Simulation summary

BaYAs in I4/mmm, #139 | PET-MAD-S 1.6 (machine-learned potential) | minimum optical phonon frequency ω_min at the Γ point (imaginary modes negative): 63.11 cm-1